{"formula": "gaseous Re(N(CH3)2)Cl4", "xc": "PBE0-D3(BJ)//ωB97X-D3(BJ)", "remark": "the singlet is spin-contaminated, so the true gap may be twice this; strong spin-orbit coupling is left out", "singlet–triplet gap (ES − ET) [kJ mol⁻¹]": 31.4}
{"formula": "gaseous IrO(acac)(cod)", "case": "acac: acetylacetonate, cod: 1,5-cyclooctadiene", "xc": "ωB97M-V//ωB97X-D3(BJ)", "remark": "strong spin-orbit coupling is left out", "singlet–triplet gap (ES − ET) [kJ mol⁻¹]": 43.0}
{"formula": "gaseous Co((CH3)3CNH)(CO)3", "xc": "ωB97M-V//ωB97X-D3(BJ)", "remark": "a ground state's spin is unsure", "singlet–triplet gap (ES − ET) [kJ mol⁻¹]": 26.3}
{"formula": "gaseous Mo(C2H5)2Cl2", "xc": "PBE0-D3(BJ)//ωB97X-D3(BJ)", "remark": "the singlet is spin-contaminated, so the true gap may be twice this", "singlet–triplet gap (ES − ET) [kJ mol⁻¹]": 38.4}